Q: What does DFT-PBEsol give for the band of the Si-O stretch of OH bonded to Si (the higher in wavenumber of 2 such; one mode per cell) at the reacting site after the step O-SiMe3* + SiH(NMe2)3 → O-SiH(NMe2)2* + SiMe3(NMe2) (earlier: SiMe3(NMe2) binds at O-H and loses NMe2 as HNMe2) on α-cristobalite SiO2(101) with 4.9 single silanols per nm² (1.6 nm² cell) (remark: the product may have lower forms)?
A: The average bond length for the stretching mode is 1.617 Å.